Computed values

r2SCAN+rVV10 gives Be-doped wurtzite ZnO with Be on 25% of cation sites ((0001) layer under equibiaxial strain of -1%, one Zn36Be12O48 special quasi-random cell, domain-wall-free polarity inversion through the h-BN-like layered structure) a cell volume per cation at the saddle point of 20.84 Å3, a c/a at the transition state of 1.683 and a calculated band-gap energy (at the transition state) of 2.07 eV.